Computed values

Within r²SCAN+rVV10//rev-vdW-DF2, solid Sn(tBu)2(OAc)2 (molecular solid, P21/c, 4 f.u. per primitive cell) (remark: the same calculation in rev-vdW-DF2 missed its lab check on differences between like compounds) is found to have a sublimation enthalpy at 298 K of 109.7 kJ/mol. Within r²SCAN+rVV10//rev-vdW-DF2, solid Ba(C11H21N2)2 (C11H21N2 has SMILES CC(=CC(C)=NC(C)C)[N-]C(C)C) (molecular crystal, space group C2/c, 2 formula units per primitive cell, hypothetical packing copied from the Sr analogue) (remark: the same calculation in rev-vdW-DF2 missed its lab check on differences between like compounds) is found to have a sublimation enthalpy at 298 K of 151.9 kJ/mol.